Calculated properties

Q: What does r²SCAN give for LaMg2PtIn in I4mm?
A: The unscreened plasma energy of free electrons is 4.91 eV, the least unscreened plasma energy over polarisations is 3.62 eV, the lowest plasmon is 11.52 eV, the plasmonic quality −ε1/ε2 at 633 nm is 0.55, the sunlight absorbed by an opaque piece is 36 % and the daylight through a 10 nm film is 31 %.

Task: estimate the r²SCAN+U result for monoclinic potassium lithium plutonium bromide K2LiPuBr6 in P21/c, monoclinic.
Answer: sizes of spin moments (with spin-orbit coupling, Pu) 4.64 μB and net spin moment (with spin-orbit coupling) 4.85 μB per formula unit

Task: estimate the r²SCAN result for tetragonal strontium copper aluminum germanide Sr2Cu3AlGe4 in P-4m2, tetragonal.
Answer: reflectance (450 nm) 45 %, reflectance (550 nm) 40 %, reflectance (633 nm) 44 % and reflectance (650 nm) 46 %

Q: What does r²SCAN give for monoclinic Hf3C2O in C2/m, monoclinic?
A: The volume is 12.3 Å³/atom.